First-principles data

Calculations on an F atom (in F3S, which has no bond to the surface; bonded to S; one of 3 alike) of reacted SF4 (split into F3S (with no bond to the surface) and F (on Hf)) on fluorinated ($\bar{1}$11) face of monoclinic-phase HfO$_2$ carrying 18.3 fluorine atoms per square nanometer (surface coverage 0.76 nm⁻²) with PBEsol ΔSCF on r2SCAN+rVV10 geometries (remark: its lab check passed, but had no case like this; the surface is metastable, as it has a lower form; other products may be lower) yield a F 1s core-level binding energy (CLBE, from the surface's pre-adsorption vacuum level, aligned to one measured peak) of 695.69 eV.